Calculated properties

bare Ru(0001), tetrakis(dimethylamido)hafnium adsorbed on a full inhibitor layer of pyridine (bound by pyridine → pyridine*; 2.5 per nm²), less one molecule per cell,, 1.57 nm² cell
functional: transition-state theory on r2SCAN+rVV10
remark: not checked against measurements; with estimated vibrations
molecular desorption activation energy from the local Arrhenius slope at 250 °C: 1.17 eV
log10 of the desorption prefactor of the molecularly adsorbed species in s⁻¹ at 250 °C: 19.1
150 °C rate constant for desorption as the intact molecule, as log10(k/s⁻¹): 5.1
250 °C rate constant for desorption as the intact molecule, as log10(k/s⁻¹): 7.8
350 °C rate constant for desorption as the intact molecule, as log10(k/s⁻¹): 9.6

gaseous Se(SH)2⁻, doublet, anion of: bis(sulfanyl)selenium
functional: ωB97X-D3(BJ)
ZPE correction: 0.475 eV
smallest harmonic wavenumber: 101 cm⁻¹
highest vibrational frequency in the harmonic approximation: 2742 cm⁻¹

polar orthorhombic (Pca21) ZrO2 with Ba on 3.12% of the cation sites and compensating vacancies on 1.56% of the O sites, (001) film at 0% biaxial strain, one quasi-random Zr31BaO63 cell
functional: r2SCAN+rVV10
mass density ρ: 6.025 g/cm3
effective IR-active phonon frequency: 300 cm⁻¹

CoCp2 adsorbed on a free monolayer of MoS2, with one top S in 16 missing, intact molecule, surface coverage 0.72 nm^-2
functional: r2SCAN+rVV10
remark: the gap nearly closes, so it's sensitive to the cell and method
slab deformation energy: 0.07 eV
molecular deformation energy on adsorption: 0.22 eV
interaction energy (E_int) of the distorted fragments, adsorbate and surface: -1.50 eV
adsorption energy contribution from nonlocal vdW correlation: -0.51 eV